Task: estimate the HSE06+rVV10 on r2SCAN+rVV10 geometries result for one Hf atom on free-standing monolayer h-BN with a four-atom hole (one N and its three neighbours) whose 6 rim atoms are replaced by O (remark: the same calculation in r2SCAN+rVV10 missed its lab check).
Answer: binding energy (at its deepest site, against the free atom, positive if bound) 1.14 eV, energy relative to the free atom (at the transition state for passing through) -0.66 eV, energy relative to an adatom on the pristine sheet (at its deepest site) -0.36 eV and energy relative to an adatom on the pristine sheet (at the transition state for passing through) 0.12 eV

Q: What does RPBE on rescaled r2SCAN geometries give for the Mn_Al + O_i defect complex in AlRu (space group Pm$\bar{3}$m) (CsCl structure type, 108 lattice sites, pair separation 3.38 Å, no common host nearest neighbours, O with 2 Al and 2 Ru nearest neighbours) (remark: not checked against measurements; the lone Mn would take another site where the host is poor in Ru)?
A: The binding energy (positive if they attract) is -0.069 eV.

Q: What does DFT (r2SCAN) give for the Ti_Ru + N_i defect complex in Ru (space group P6$_{3}$/mmc) (96-site supercell, pair separation 3.36 Å, 3 common host neighbors, N coordinated by 6 Ru) (remark: not checked against measurements)?
A: The binding energy (positive if they attract) is 0.173 eV.

Q: What does RPBE on rescaled r2SCAN geometries give for the interstitial-interstitial B–O complex in Mo (space group Im$\bar{3}$m) (108-site cell, d(B–O) = 3.54 Å, 1 host neighbor in common, CN(B–Mo) = 6, CN(O–Mo) = 5) (remark: not checked against measurements; the interaction reaches far, so further shells and periodic images may matter)?
A: The binding energy (positive if they attract) is 0.436 eV.

Task: estimate the DFT (r2SCAN) result for the Mn_Co + H_i defect complex in Co (space group Fm$\bar{3}$m) (108-site supercell, pair separation 1.84 Å, 4 common host neighbors, H coordinated by 5 Co) (remark: not checked against measurements; r2SCAN overstates cobalt's moment).
Answer: binding energy (positive if they attract) 0.095 eV

Task: estimate the rev-vdW-DF2 on r2SCAN+rVV10 geometries result for one Ca atom on free-standing monolayer 1H-WS2 with a vacancy of one W and all its six S neighbours (remark: the same calculation in r2SCAN+rVV10 missed its lab check; the empty opening is metastable).
Answer: binding energy (at its deepest site, against the free atom, positive if bound) 5.22 eV, energy relative to the free atom (at the transition state for passing through) -4.64 eV, energy relative to an adatom on the pristine sheet (at its deepest site) -4.36 eV and energy relative to an adatom on the pristine sheet (at the transition state for passing through) -3.78 eV

Task: estimate the HSE06+rVV10 on r2SCAN+rVV10 geometries result for one Cd atom on free-standing monolayer 1T-PtSe2 with two Se vacancies, one in each face and as close as they can be (remark: the same calculation in r2SCAN+rVV10 missed its lab check).
Answer: binding energy (at its deepest site, against the free atom, positive if bound) 1.87 eV, energy relative to the free atom (at the transition state for passing through) -0.88 eV, energy relative to an adatom on the pristine sheet (at its deepest site) -1.62 eV and energy relative to an adatom on the pristine sheet (at the transition state for passing through) -0.63 eV

Q: What does rev-vdW-DF2 on r2SCAN+rVV10 geometries give for Cs single atom + V_S(top) in free-standing 1T-TiS$_{2}$ monolayer (remark: the same calculation in r2SCAN+rVV10 missed its lab check)?
A: The binding energy (at its deepest site, against the free atom, positive if bound) is 3.36 eV, the energy relative to the free atom (at the transition state for passing through) is 2.54 eV, the energy relative to an adatom on the pristine sheet (at its deepest site) is 0.04 eV and the energy relative to an adatom on the pristine sheet (at the transition state for passing through) is 5.94 eV.

Q: What does RPBE on rescaled r2SCAN geometries give for the Ni-F pair (Ni on Cu's site and F on Cu's site) in Cu (space group Fm-3m) (108-site supercell, 3.00 Å apart, on lattice sites 2.53 Å apart, sharing no host neighbours) (remark: the same calculation in r2SCAN missed its lab check on indium's pairs in Cu and Ag)?
A: The binding energy (positive if they attract) is -0.115 eV.

Task: estimate the RPBE-D3(0) on r2SCAN+rVV10 geometries result for one Cl atom on free-standing monolayer h-BN with a single B vacancy whose 3 rim atoms are replaced by O (remark: barely checked against measurements).
Answer: binding energy (at its deepest site, against the free atom, positive if bound) 0.60 eV, energy relative to ½ Cl2 (at its deepest site) 0.70 eV and energy relative to an adatom on the pristine sheet (at its deepest site) 0.02 eV

Q: What does DFT (r2SCAN) give for the interstitial-interstitial H–N complex in Rh (space group Fm$\bar{3}$m) (108-site cell, pair separation 2.80 Å, 2 common host neighbours, H with 6 and N with 6 Rh neighbours) (remark: not checked against measurements)?
A: The binding energy (positive if they attract) is -0.032 eV.

Q: What does RPBE on r2SCAN+rVV10 geometries give for single Au atom on freestanding pristine monolayer 1T-ZrS$_{2}$ (remark: the same calculation in r2SCAN+rVV10 missed its lab check)?
A: The binding energy (at its deepest site, against the free atom, positive if bound) is 0.68 eV.